Formula	Symmetry	System	Functional	Formation enthalpy [eV per atom]
KCuTe	P21/m	no spin	r2SCAN+rVV10	-0.62
Ti5O2	C2/c	-	DFT (r2SCAN)	-1.71
Y3Al	Pm-3m	-	DFT (r2SCAN)	-0.18
GdAg2	I4/mmm	-	DFT (r2SCAN)	-0.25
Cu23MgO24	P-1	-	r2SCAN+U	-0.89
sillenite Bi12CoO20	-	-	DFT (r2SCAN)	-1.27
Zr5NiGe3	P63/mcm	-	DFT (r2SCAN)	-0.76
LuBi2O4Cl	P4/mmm	-	r2SCAN+D4	-2.27